First-principles data

We ran PBEsol on copper impurity diffusion along the Σ7 [-111](321) STGB of FCC iridium (remark: the same calculation in r2SCAN missed its lab check) and found that its energy difference between substitutional Cu and the most stable state of Cu there is 0.00 eV, its energy difference between the substitutional Cu–vacancy pair on Ir sites and the most stable state of Cu there is 1.37 eV and its interstitial or interstitialcy Cu defect energy, with the most stable Cu state there as zero is 0.90 eV.